First-principles data

Ba3OSe2 [C2/c] by r2SCAN+rVV10 -> enthalpy of formation -2.47 eV/atom
Zr2V2C3 [C2/m], compare: mixture by RPBE against the same mixture relaxed again -> RPBE energy relative to the mixture of competing phases -7 meV/atom
Lu3TlC(310) surface [Pm-3m] by DFT-r2SCAN -> work function φ 3.14 eV
K2NiF4-type dibarium stannate by r2SCAN+rVV10 -> enthalpy of formation -2.70 eV/atom
BaSr4U3O14(111) surface [Cmce] by DFT-r2SCAN -> surface energy γ 0.86 J/m²
RuIn32As7P24 [P1] by r2SCAN+rVV10 -> average volume per atom 25.8 A^3/atom
cadmium diiodide(213) surface [I-42d] by r2SCAN+rVV10 -> surface energy γ 0.26 J/m²
BaAu3In3(001) surface [Pmmn] by DFT-r2SCAN (remark: on the Ba side of (001), N next to Ba, H to Au) -> adsorption energy ΔE_ads of NH3 dissociated into neighboring fragments, calculated with r2SCAN -0.51 eV
ZnCoFe4O8(110) surface [F-43m], on: cation by r2SCAN+U (remark: with the H2O split) -> adsorption energy for H2O bound to a cationic metal or metalloid centre -2.01 eV, cation-site adsorption energy of H2O relative to that of NH3 -0.22 eV
Cu2ZnSiTe2S2 [P1] by HSE06+D3 -> average volume per atom 21.2 A^3/atom
TiPt5Sb(001) surface [P4/mmm] by DFT-r2SCAN -> work function φ 4.94 eV
dehydroxylated pyrophyllite (Al2Si4O11) [P-1] by QSGW with the vertex -> vertex-corrected QSGW band gap 9.12 eV, lowest direct QP bandgap (QSGW incl. vertex correction) 9.12 eV
CdIn4P4Se [R3m] by the Wannier-Mott model (on r2SCAN's masses and permittivity) (remark: by the Wannier-Mott model) -> calculated exciton binding energy included in the optical gap 0.01 eV
Ti6ZnSb(10-10) surface [P-6m2] by DFT-r2SCAN -> surface energy γ 1.55 J/m²
Ti3NbN4 [Pm-3m] by DFT-r2SCAN -> enthalpy of formation -1.73 eV/atom
calcite lutetium orthoborate(01-12) surface [R-3c] by r2SCAN+rVV10 -> surface energy γ 1.32 J/m²
TlFeSe2(100) surface [C2/m] by DFT-r2SCAN -> surface energy γ 0.20 J/m²
Rb2Gd2Sb2Se9 [C2/m] by r2SCAN+rVV10 -> enthalpy of formation -1.20 eV/atom
CrTeSe4 [P2/m] by vdW-DF-cx -> D_calc 6.01 g/cm^3, energy relative to the most stable decomposition products 38 meV/atom, total DOS at the Fermi energy 0.31 per eV per atom
BaAg3Zn2(30-31) surface [P6/mmm] by r2SCAN+rVV10 -> surface energy γ 0.95 J/m²
Sr3CdO [P4/mmm], (110) surface by r2SCAN+rVV10 -> surface energy γ 0.63 J/m²
Ag2MgSiS4 [I-4], (110) surface by DFT-r2SCAN -> surface energy γ 0.62 J/m²
Cs2PdAs2 [Cmcm] by r2SCANh -> calculated min. direct gap 1.86 eV, calculated band gap in the presence of spin-orbit coupling 1.54 eV, D_calc 5.05 g/cm^3, energy relative to the most stable decomposition products -98 meV/atom
TlCaBr3 [Cmcm] by r2SCAN+rVV10 -> magnetic moment 0.00 μB per atom